Calculated properties

At the rev-vdW-DF2//r²SCAN+rVV10 level, the etch step Br2(g) → Br (on a further H) + Br (on a further Si), with the surface's Si-Si and Si-H parted, which frees HBr (the first reaction of Br2 near the Si-Si back bond of (*Si)2SiBr2; once the site has reacted with 1 HBr) on Si(111):H with one H per top Si (cell area 1.15 nm²) (remark: not checked against measurements) shows an initial-state adsorption energy E_ads (negative values indicate binding) of -0.42 eV and a ΔE from the separated reactants to the product of -0.10 eV. At the ωB97M-V//r²SCAN+rVV10 with a CCSD(T) cluster correction level, the etch step (*O)SiF3 + HF(g) → *OH + SiF4(g) (HF breaking the last Si-O back bond; once the site has reacted with 2 HF) on α-cristobalite SiO2(101) with 4.9 single silanols per nm² (1.63 nm² cell) (remark: not checked against measurements) shows an initial-state adsorption energy E_ads (negative values indicate binding) of -0.60 eV, a reaction energy from the separated reactants to the separated products of -0.05 eV, an energy of the adsorbed product state with respect to the separated reactants of -0.33 eV and a ΔE_des of the gaseous product of 0.27 eV.